Simulation summary

transition-state theory on RPBE with r2SCAN+rVV10's prefactor predicts that a single Ag adatom at a square-microfacet (A-type) step on the Os(0001) surface (remark: the same calculation in r2SCAN+rVV10 missed its lab check on barriers) has a single-path rate of terrace migration by hopping at 25 °C of 4.6e+10 s⁻¹. ωB97M-V//r2SCAN+rVV10 gives the etch step (*O)2SiF2 + F(g) → (*O)SiF3 + *O• (F• breaking the Si-O back bond, from the Si side; once the site has reacted with 1 HF) on α-cristobalite SiO₂(101) with an F coverage of 4.9 nm⁻² (1.63 nm² surface cell) (remark: r2SCAN+rVV10 missed its lab check on barriers; a barrierless path may exist; semilocal DFT tends to lower or remove radicals' barriers) an activation energy from the adsorbed state of 0.15 eV, an Eb,rev of 0.67 eV and a highest overall barrier between any state and a later state on the energy profile of 0.15 eV.